DFT results

PBE0-D3(BJ)//ωB97X-D3(BJ) run on polar dissociation of an isolated Co(CO)(NO)(PH₃) molecule to Co(CO)(PH₃)⁺ and NO⁻ by electron impact (remark: not checked against measurements) finished: 0 K thermochemical threshold energy = 7.74 eV
r2SCAN-D4//ωB97X-D3(BJ) run on gas-phase dissociative electron attachment e⁻ + Hhfac → CF3C(O)CHC(CF2)OH + F⁻, parent molecule: hexafluoroacetylacetone (enol) (remark: not checked against measurements) finished: 0 K thermochemical threshold energy = 1.32 eV
B2GP-PLYP-D3(BJ)//ωB97X-D3(BJ) run on the gas-phase dissociative electron attachment e⁻ + GeCl2Br2 → GeClBr2 + Cl⁻ (remark: not checked against measurements) finished: 0 K thermochemical threshold energy = 0.16 eV
CCSD(T)//ωB97X-D3(BJ) run on CrCl⁺ + O + 2e⁻ channel in electron ionization of gaseous CrOCl (remark: not checked against measurements; some of this molecule's thresholds have a large triples correction) finished: 0 K thermochemical threshold energy = 13.40 eV
ωB97M-V//ωB97X-D3(BJ) run on CuBr⁺ + Br + 2e⁻ channel in electron ionization of gaseous CuBr₂ (remark: not checked against measurements; the double hybrid and the other functionals disagree) finished: 0 K thermochemical threshold energy = 11.45 eV
r2SCAN-D4//ωB97X-D3(BJ) run on the gas-phase dissociative ionization e⁻ + IrOF4 → IrF4 + O⁺ + 2 e⁻ (remark: not checked against measurements) finished: 0 K thermochemical threshold energy = 16.73 eV
PBE0-D3(BJ)//ωB97X-D3(BJ) run on gas-phase dissociative ionization e⁻ + InBr3(NHMe2) → InBr3 + HNMe2⁺ + 2 e⁻ (remark: not checked against measurements) finished: 0 K thermochemical threshold energy = 9.44 eV
r2SCAN-D4//ωB97X-D3(BJ) run on gas-phase ion-pair formation e⁻ + Sn(OMe) → Sn⁺ + OCH3⁻ + e⁻ (remark: not checked against measurements) finished: 0 K thermochemical threshold energy = 8.91 eV
ωB97M-V//ωB97X-D3(BJ) run on dissociative (e,2e) reaction of gas-phase ZnH(CF₃) leading to neutral Zn(CF₃) and the H⁺ ion (remark: not checked against measurements) finished: 0 K thermochemical threshold energy = 16.83 eV
r2SCAN-D4//ωB97X-D3(BJ) run on dissociative electron attachment to gas-phase Ir(NH₂)₃ producing Ir(NH₂)₂⁻ and NH₂ (remark: not checked against measurements) finished: 0 K thermochemical threshold energy = 2.37 eV
PBE0-D3(BJ)//ωB97X-D3(BJ) run on dissociative electron attachment to gas-phase InH(OH)₂ producing InH(OH)⁻ and OH (remark: not checked against measurements) finished: 0 K thermochemical threshold energy = 1.95 eV
r2SCAN-D4//ωB97X-D3(BJ) run on gas-phase dissociative ionization e⁻ + RhCp(CO)(OH2) → RhCp(OH2)⁺ + CO + 2 e⁻ (remark: not checked against measurements) finished: 0 K thermochemical threshold energy = 8.29 eV
B2GP-PLYP-D3(BJ)//ωB97X-D3(BJ) run on gas-phase dissociative ionization e⁻ + GeHMe2 → GeHMe + CH3⁺ + 2 e⁻ (remark: not checked against measurements) finished: 0 K thermochemical threshold energy = 11.90 eV
B2GP-PLYP-D3(BJ)//ωB97X-D3(BJ) run on gas-phase DEA reaction CHF₂CF₂CH₂F + e⁻ → CHF₂CF₂CH₂ + F⁻, parent molecule: 1,1,2,2,3-pentafluoropropane (remark: not checked against measurements) finished: 0 K thermochemical threshold energy = 1.23 eV
r2SCAN-D4//ωB97X-D3(BJ) run on the gas-phase dissociative ionization e⁻ + SnCl3(OAc) → SnCl3 + OAc⁺ (rearranged) + 2 e⁻ (remark: not checked against measurements) finished: 0 K thermochemical threshold energy = 11.26 eV
PBE0-D3(BJ)//ωB97X-D3(BJ) run on the gas-phase dissociative electron attachment e⁻ + PdCp(allyl) → Pd(allyl) + Cp⁻ (remark: not checked against measurements) finished: 0 K thermochemical threshold energy = 1.38 eV